{"formula": "reactant complex of the gas-phase oxidative addition Ir(acac)(CO) + CH3OH → IrH(CH3O)(acac)(CO)", "case": "singlet; acac: acetylacetonate", "xc": "ωB97X-D3(BJ)", "S − S(separated reactants) at 298 K and 1 bar [J/(mol K)]": -165.5, "net charge of the first reactant fragment from Hirshfeld population analysis [e]": -0.24}
{"formula": "Al2O3/GaN(0001) interface with a nearby oxygen vacancy", "case": "1.1 Å from the N-face GaN (000-1) interface (interface 2) into the amorphous Al2O3, bonded to 3 Al", "xc": "HSE06", "remark": "one site in one model; shallow levels aren't counted; a nearby site is lower; a lower state of another sort isn't counted; the defect moves or rebonds away from this site; a lower structure may be missing", "thermodynamically stable charge state for EF at the GaN valence band maximum [e]": 2, "equilibrium charge state with EF at the conduction band edge of GaN [e]": 0.00}
{"formula": "amorphous oxide of In and Ga in the atomic ratio 1:5", "case": "O atom (bonded to 1 In and 2 Ga; 2.74 Å from the defect) at interstitial H (charge -1; as H on metal; nearest metals Ga at 1.6 Å, Ga at 2.6 Å, Ga at 3.1 Å, Ga at 3.2 Å and Ga at 3.3 Å)", "xc": "r2SCAN", "remark": "not checked against measurements; a learned potential made the glass; usually not the lowest form at this charge; without the cell's charged background, about 0.2 eV higher per unit of positive charge; with the core hole its sign may differ", "initial-state contribution to the O 1s binding energy shift from the average over O atoms in the defect-free film [eV]": -0.30, "initial-state ΔBE(O 1s) vs. the same atom without the defect [eV]": -0.32}
{"formula": "clean cobalt (0001) surface", "case": "ordered monolayer of the phosphonic acid C4H11O3P (R-PO(OH)2 → RPO3H* + ½ H2, R = butyl), grafting density 3.17 molecules/nm², 1 per simulation cell", "xc": "BEEF-vdW on rev-vdW-DF2 geometries", "remark": "not checked against measurements; uncertain by about 0.2 μB", "adsorbate-induced shift in the spin moment of the FM slab [μB per molecule]": 0.0}
{"formula": "gas-phase electron-impact dissociative ionization AlH2F + e⁻ → H⁺ + AlHF + 2e⁻", "xc": "CCSD(T)//ωB97X-D3(BJ)", "remark": "not checked against measurements", "thermochemical threshold Eth(0 K) [eV]": 17.20}
{"formula": "(100)-oriented Si0.5Ge0.5 in the 2×1 dimer reconstruction with one chemisorbed H at every dimer atom", "case": "Zn atom (in C2H5Zn; bonded to C, and to Ge of the surface) of reacted ZnEt2 (split into C2H5Zn (on Ge) and C2H5 (on Si)), at a coverage of 0.82/nm²", "xc": "HSE06 ΔSCF on r²SCAN+rVV10 geometries", "remark": "its lab check passed, but had no case like this; one random arrangement of the alloy; its calibration, in a metal, may not carry over; other products may be lower", "BE(Zn 2p3/2) relative to E_vac of the surface prior to adsorption (single-line experimental calibration) [eV]": 1027.24}
{"formula": "SiClI2 adsorbed on Si-terminated IrSi(011) (axes b < a < c)", "xc": "rev-vdW-DF2", "remark": "some starts fell apart, so it may be short-lived", "closest Si(ads)–Ir(surf) contact [Å]": 2.27, "closest I(ads)–Si(surf) contact [Å]": 2.74, "chlorine–silicon bond length in the adsorbate [Å]": 2.08, "longest Si-I bond length in the adsorbate [Å]": 2.69}
{"formula": "a-ZrO2/a-Al2O3 interface with a nearby oxygen vacancy", "case": "z = 4.1 Å into a-ZrO2 (z = 0 at interface 2), bonding neighbors: 3 Zr", "xc": "TASK", "remark": "one site in one model; not converged with the cell's size; a lower structure may be missing; the same calculation in HSE06 missed its lab check", "defect effective U parameter centered on charge state +1 [eV]": 0.23}
{"formula": "amorphous oxide with a metal composition of In:Ga:Zn = 1:1:2", "case": "Zn atom (bonded to 5 O; 2.57 Å from the defect) at interstitial H (charge +1; as a hydroxyl; nearest metals Zn at 2.3 Å, Zn at 2.6 Å, Zn at 2.6 Å, In at 2.7 Å and In at 2.8 Å)", "xc": "HSE06 on r²SCAN geometries", "remark": "such values missed their lab check; a learned potential made the glass", "nuclear quadrupole coupling constant C_Q of ⁶⁷Zn [MHz]": -12.0}
{"formula": "O1 Zn1", "case": "sodium-for-zinc substitution (Na_Zn), charge -1, atom: Zn with 4 O at 1.91 to 1.99 Å, 3.2 Å from the defect", "xc": "r2SCAN", "ground-state Bader charge of Zn [e]": 1.27, "Bader charge difference Δq of Zn (defective minus pristine crystal) [e]": 0.00}
{"formula": "the reaction SiClI3* → SiI3* + Cl* on Si-terminated NbSi2(10-12)", "xc": "rev-vdW-DF2", "remark": "not checked against measurements", "ΔrE for separately adsorbed species [eV]": -1.44}
{"formula": "lanthanum-doped zinc blende GaN, 25 at.% on the cation sublattice", "case": "unstressed, disorder represented by a single Ga36La12N48 quasirandom cell", "xc": "r²SCAN+rVV10", "remark": "not checked against measurements", "a-axis length [Å]": 4.744}
{"formula": "organosilicate glass (SiCOH) with CH2 as a quarter of its bridges (modelled as Si32C16O48H32)", "case": "one NH3 molecule, at one cell's lowest site, centred 2.53 Å from the nearest atom of the undisturbed glass, closest contact H to O 2.44 Å, at rest", "xc": "r²SCAN+rVV10", "remark": "the glass is a bond-switching model", "guest harm. vib. freq. (highest, glass fixed) [cm-1]": 3560, "2nd highest harmonic normal-mode frequency of the gas species with the glass network fixed [cm-1]": 3550, "3rd highest harmonic eigenfrequency of the guest with the glass immobilised [cm-1]": 3430, "4th highest harmonic frequency from the guest-only partial Hessian [cm-1]": 1640, "5th highest harmonic frequency from the guest-only partial Hessian [cm-1]": 1630, "6th highest harmonic frequency from the guest-only partial Hessian [cm-1]": 1040}
{"formula": "a-InGaZnO4 obtained at a quenching rate of 270 K ps⁻¹", "case": "O atom (bonded to 1 In and 2 Ga; 2.52 Å from the defect) at an O vacancy holding one H (charge +1; as H on metal; the missing O was bonded to 2 In and 2 Zn; nearest metals Zn at 1.8 Å, Zn at 1.8 Å, In at 2.6 Å, In at 2.7 Å and Ga at 2.8 Å)", "xc": "r2SCAN", "remark": "such values missed their lab check; a learned potential made the glass", "¹⁷O QCC (C_Q) [MHz]": 4.73, "quadrupole asymmetry parameter η": 0.40}
{"formula": "Ti_ad on free-standing puckered single-layer GeS", "xc": "r²SCAN+rVV10", "remark": "the same atoms are lower as another defect; such values missed their lab check", "ε(2+/+) − Ev [eV]": -0.26, "Ec − ε(2+/+) [eV]": 2.24, "ε(+2/+1) vs. vacuum [eV]": -5.60, "ε(+/0) − Ev [eV]": 0.68, "Ec − ε(+/0) [eV]": 1.30, "ε(+1/0) vs. vacuum [eV]": -4.66}
{"formula": "SiMe3(NHSiMe3) adsorbed on Si(111), with one CH3 on each top Si atom", "case": "undissociated, 0.87 molecules/nm²", "xc": "rev-vdW-DF2//r²SCAN+rVV10", "remark": "not checked against measurements", "ΔE_ads (negative means binding) [eV]": -0.41}
{"formula": "pristine Cu(111)", "case": "reaction Hf(NMe2)4 → Hf(NMe2)3* + NMe2* (Hf(NMe2)4 = tetrakis(dimethylamido)hafnium) at a full inhibitor layer of 3-hexyne (bound by hexyne → C6H9* + ½ H2; 2.7 per nm²), 1.48 nm² surface unit cell, gas-phase pressure of 10 Pa", "xc": "transition-state theory on r²SCAN+rVV10", "remark": "not checked against measurements; an unconfirmed saddle; with estimated vibrations", "log10(A / s⁻¹) for the reaction from the adsorbed state at 250 °C": 9.9, "log10 of the surface reaction rate constant relative to the adsorbed state, k in s⁻¹, T = 250 °C": -9.7}
{"formula": "an O vacancy near the interface of amorphous Al2O3 on amorphous In3GaZn2O8", "case": "6.7 Å into the amorphous In3GaZn2O8 from interface 2, at a site bonded to 4 In", "xc": "r2SCAN", "remark": "one site in one model; shallow levels aren't counted; the defect moves or rebonds away from this site; a lower structure may be missing", "only stable charge state within the gap of amorphous In3GaZn2O8 [e]": 2}
{"formula": "hydroxylated monoclinic ZrO2(-111), with 4.5 bridging OH per nm²", "case": "reaction O-H* + Si(nPr)(OMe)3 → O-Si(nPr)(OMe)2* + MeOH (Si(nPr)(OMe)3 = trimethoxy(propyl)silane), 1.33 nm² cell", "xc": "r²SCAN+rVV10", "remark": "not checked against measurements", "energy of the adsorbed products relative to the separated reactants [eV]": -2.02, "reaction energy to the fully separated products, referenced to the separated reactants [eV]": -1.12, "energy of desorption of the volatile product [eV]": 0.90}
{"formula": "amorphous In2O3", "case": "O atom (of a hydroxyl; neighbours In at 2.23 Å (which has 6 O), In at 2.26 Å (6 O), In at 2.29 Å (6 O); H at 0.973 Å; 0.97 Å from the defect) at interstitial H (charge -1; as a hydroxyl; nearest metals In at 2.7 Å, In at 2.9 Å, In at 2.9 Å, In at 3.0 Å and In at 3.2 Å)", "xc": "HSE06 ΔSCF on r²SCAN geometries", "remark": "a learned potential made the glass; the structure isn't a minimum in HSE06; it may ionize in a larger cell; metals trap two of the electrons, and in HSE06 such forms are almost never as stable as charge +1; includes a lasting rearrangement of the glass; without the cell's charged background, about 0.2 eV higher per unit of positive charge", "O 1s core-level binding energy shift relative to the O average in the defect-free film [eV]": 1.38}
{"formula": "hexagonal Mo1 P1", "sg": "P-6m2", "case": "WC-type crystal, [2-1-10] tensile test, cell otherwise free to relax", "xc": "r2SCAN", "relative change in volume ΔV/V0 under 1% tensile strain [%]": 0.5, "relative change in volume ΔV/V0 under 2.5% tensile strain [%]": 1.3, "relative change in volume ΔV/V0 under 5% tensile strain [%]": 2.5, "relative change in volume ΔV/V0 under 7.5% tensile strain [%]": 3.7, "relative change in volume ΔV/V0 under 10% tensile strain [%]": 4.7, "relative change in volume ΔV/V0 under 12.5% tensile strain [%]": 5.6}
{"formula": "bare (001) surface of C54-TiSi2", "case": "O atom (bonded to C, and to Ti of the surface) of intact adsorbed acetylacetone (enol), at a coverage of 0.64/nm²", "xc": "RPBE ΔSCF on r²SCAN+rVV10 geometries", "remark": "its lab check passed, but had no case like this; the thin slab distorts; the surface is metastable, as it has a lower form", "O 1s binding energy (referenced to the Fermi level, calibrated to one measured line) [eV]": 531.38}
{"formula": "the reaction MoCl4* + H* → MoCl3* + HCl* on Si-terminated Mo3Si(110)", "xc": "optB88-vdW//rev-vdW-DF2", "remark": "the same calculation in rev-vdW-DF2 missed its lab check; the saddle is only one stage's, and another may be higher; DFT didn't follow the whole path", "activation barrier from reactants adsorbed at infinite separation [eV]": 0.99}
{"formula": "aqueous cleavage of the Si-Si bond of Si(OSiH3)2(SiH3)-SiH3 (a cluster model of silicon under its native oxide) by water", "case": "direct reaction in pure water with 3 more waters included explicitly, no intermediate adduct", "xc": "ωB97M-V/SMD//B3LYP-D4", "remark": "this method missed its lab check", "Gibbs free energy of association of the separated reactants into the reactant complex at 25 °C [kJ mol⁻¹]": 27.6, "Gibbs free energy of TS1 (Si–O formation, Si–Si cleavage and H transfer) relative to the separated reactants at 25 °C [kJ mol⁻¹]": 89.9, "ΔG of the intermediate vs. separated reactants (bond broken, new group bound to the center, 25 °C) [kJ mol⁻¹]": 70.7, "ΔG‡ of TS2 (3 H transfers) measured from the separated reactants at 25 °C [kJ mol⁻¹]": 74.3, "ΔGPC relative to isolated reactants (T = 25 °C) [kJ mol⁻¹]": -100.4}
{"formula": "NH3-facilitated water attack on cluster-modeled MoO3 (MoO2(OH)-OMoO2OH) with Mo-O bond rupture in an aqueous medium", "case": "1 M etchant, +3 explicit H2O, hydrolytic cleavage", "xc": "ωB97M-V/SMD//B3LYP-D4", "remark": "this method missed its lab check; the change with temperature is unreliable; the metal has fewer neighbors than in many solids, so may react far more easily than its film; the metal may hold too few waters; ωB97M-V's barriers on metals are below measured ones; forms with a further bridge, which can be much lower, were left out", "effective activation Gibbs energy at 80 °C (maximum rise above the lowest preceding minimum, reactants included) [kJ mol⁻¹]": 31.8, "log10 of the Eyring rate constant per bond (s⁻¹) at 80 °C and 1 M etchant": 8.2}
{"formula": "non-crystalline SiO2 with 4.1 surface OH groups per square nanometer", "case": "pivalic acid adsorbed, 1.45 nm² surface unit cell, gas-phase pressure of 10 Pa", "xc": "transition-state theory on r²SCAN+rVV10", "remark": "not checked against measurements; one patch of a glass that a learned potential made; the slab has a lower form", "log10(equilibrium coverage) of the molecularly adsorbed species at 250 °C, as a fraction of sites and with reactions neglected": -2.6}
{"formula": "dissociation of Ta(NH3)Cl* into Ta(NH2)Cl* and H* on N-terminated ε-TaN(10-11)", "xc": "harmonic transition-state theory on optB88-vdW//rev-vdW-DF2", "remark": "the same calculation in rev-vdW-DF2 missed its lab check on barriers", "decadic logarithm of the forward rate coefficient in s⁻¹ at 200 °C": 7.2, "decadic logarithm of the forward rate coefficient in s⁻¹ at 300 °C": 8.0, "decadic logarithm of the forward rate coefficient in s⁻¹ at 400 °C": 8.6, "log10 kb (s⁻¹ per site, unit coverages) at 300 °C": -5.8}
{"formula": "free-standing HfO2 slab (parent phase: tetragonal P42/nmc, orientation: (100), cation layers: 8)", "case": "hkl in the 3.6 × 3.6 × 5.2 Å cell setting, 1 H2O/37 Å² adsorbed on each face", "xc": "r²SCAN+rVV10", "remark": "not checked against measurements; it may have no barrier to the lower form; sensitive to the arrangement of H; only metastable", "mean bond distance from O to its 3 nearest-neighbor cations at the surface where the vacuum level is lower [Å]": 2.10, "average QTAIM atomic charge of O coordinated to 3 cations at the surface with the lower vacuum level [e]": -1.31, "average bond length of OH bonded to 1 cation on the surface with the lower vacuum level [Å]": 2.01, "average net Bader charge of OH with 1 cation neighbor at the lower-vacuum-level surface [e]": -0.68, "mean bond length of OH with 2 nearest-neighbour cations at the face of lower vacuum energy [Å]": 2.19, "avg. Bader charge of 2-fold cation-coordinated OH on the slab face with lower E_vac [e]": -0.70}
{"formula": "gas-phase reaction WO2I → WOI + O", "xc": "a collision-limit estimate on PBE0-D3(BJ) with Lindemann falloff", "remark": "not checked against measurements", "decadic logarithm of the maximum rate coefficient in s⁻¹ at 300 °C in 100 Pa of N2": -45.8}
{"formula": "cubic S1 Zn1", "sg": "F-43m", "case": "(111) surface, 18.7 Å thick slab, stepped cut, 7.63 × 7.63 Å surface cell, γ = 60°", "xc": "r2SCAN", "remark": "may depend on the slab's thickness; may be a surface state", "depth of the highest filled level below the vacuum level (the lower of its 2 distinct values) [eV]": 5.52, "depth of the highest filled level below the vacuum level (the higher of its 2 distinct values) [eV]": 5.72}
{"formula": "the gas-phase ion-pair formation e⁻ + TeOF3 → TeOF2⁺ + F⁻ + e⁻", "xc": "PBE0-D3(BJ)//ωB97X-D3(BJ)", "remark": "not checked against measurements", "thermochemical threshold Eth(0 K) [eV]": 9.64}
{"formula": "near-interface Si dangling-bond defect backed by one N and two C at nitrided SiO2 on 4H-SiC(11-20)", "case": "0.6 Å into the 4H-SiC from interface 2, total charge -1, reaction: Si-H → bare Si + H in a nearby bond", "xc": "HISS + transition-state theory with a kT/h prefactor", "remark": "one path at one site in one model; the bonds that change differ from those named; the same calculation in HSE06 missed its lab check", "log10 of the reverse-reaction rate per second with zero-point vibrational energy correction, 125 °C": 10.0, "log10 of the reverse-reaction rate per second with zero-point vibrational energy correction, 400 °C": 11.4}